Calculated properties

Ge-O bond-breaking step in wet etching of SiGe (modeled by the GeH<sub>2</sub>(SiH<sub>3</sub>)-OH cluster) by liquid water, in neat water with 3 additional explicit waters, associative route by PBE0-D3(BJ)/SMD//B3LYP-D4 (remark: this method missed its lab check) -> Gibbs energy barrier at 25 °C (largest rise from the reactants or any minimum reached first) 98.5 kJ/mol, log10 of the Eyring rate per bond in s⁻¹ (25 °C, in pure water) -4.5
the aqueous cleavage of the Ti-N bond of TiF3-NH2 (a cluster model of the oxidised surface of a nitride of Ti) by HO2⁻ (keeping its O-O bond), 3 further explicit waters, etchant at 1 mol/L, an alternative to the lowest path found, a path on which the metal first binds the new group by r2SCAN-D4/SMD//B3LYP-D4 (remark: this method missed its lab check; the metal has fewer neighbors than in many solids, so may react far more easily than its film; the metal may hold too few waters; ωB97M-V's barriers on metals are below measured ones) -> Gibbs energy barrier at 25 °C (largest rise from the reactants or any minimum reached first) 32.3 kJ/mol
aqueous OH⁻ etching of the Si-O bond of Si(OH)<sub>3</sub>-OH, 4 additional explicit water molecules, 1 M etchant, associative mechanism by DLPNO-CCSD(T)/CBS//B3LYP-D4 plus ωB97M-V/SMD solvation (remark: this method missed its lab check) -> Gibbs energy barrier at 25 °C (largest rise from the reactants or any minimum reached first) 50.8 kJ/mol, log10 of the Eyring rate per bond in s⁻¹ (25 °C, 1 mol/L of etchant) 3.9
Si(OH)3-NHSi(OH)3 + N(CH3)4⁺/OH⁻ reaction in water (Si–N cleavage, silicon nitride cluster model), 3 additional explicit water molecules, 1 M preassociated etchant, associative pathway by LC-ωPBE-D3(BJ)/SMD//B3LYP-D4 (remark: this method missed its lab check; ωB97M-V's Si-N barriers are far below those from measured etch rates) -> Gibbs energy barrier at 25 °C (largest rise from the reactants or any minimum reached first) 53.4 kJ/mol, log10 of the Eyring rate per bond in s⁻¹ (25 °C, 1 mol/L of preassociated etchant) 3.4
aqueous peroxyacetic-acid oxidation of the Si-C bond in the SiC-or-SiCO model cluster Si(OH)<sub>2</sub>F-CH<sub>2</sub>SiH<sub>3</sub>, stepwise oxidative pathway, 1 M etchant, 3 added explicit waters by PBE0-D3(BJ)/SMD//B3LYP-D4 (remark: this method missed its lab check) -> Gibbs energy barrier at 25 °C (largest rise from the reactants or any minimum reached first) 130.0 kJ/mol, log10 of the Eyring rate per bond in s⁻¹ (25 °C, 1 mol/L of etchant) -10.0
aqueous oxidation of the Si-B bond of SiH2(OH)-BH3⁻ (a cluster model of boron-doped silicon) by H2O2 with NH3, 3 additional explicit waters, 1 M preassociated etchant, alternative (not the lowest) path, multistep oxidation by PBE0-D3(BJ)/SMD//B3LYP-D4 (remark: this method missed its lab check) -> Gibbs energy barrier at 25 °C (largest rise from the reactants or any minimum reached first) 99.7 kJ/mol
H<sub>2</sub>O<sub>2</sub>/NH<sub>3</sub> oxidation of the Si-H bond in the SiGe cluster model Si(GeH<sub>3</sub>)<sub>3</sub>-H, in water, microsolvated by 3 additional waters, 1 M etchant with its components preassociated, oxidation via a stepwise route by PBE0-D3(BJ)/SMD//B3LYP-D4 (remark: this method missed its lab check) -> Gibbs energy barrier at 25 °C (largest rise from the reactants or any minimum reached first) 103.9 kJ/mol, log10 of the Eyring rate per bond in s⁻¹ (25 °C, 1 mol/L of preassociated etchant) -5.4
GeH(GeH<sub>3</sub>)<sub>2</sub>-GeH<sub>3</sub> + F⁻ + NH<sub>4</sub>⁺ in water, Ge-Ge bond cleavage (cluster model of germanium), +3 explicit H2O, [preassociated etchant] = 1 M, direct path, no adduct, not the lowest found by ωB97M-V/SMD//B3LYP-D4 (remark: this method missed its lab check; a structure keeps a stray imaginary mode; ωB97M-V's barriers for Ge and SiGe are far above those from measured etch rates) -> Gibbs energy barrier at 25 °C (largest rise from the reactants or any minimum reached first) 162.3 kJ/mol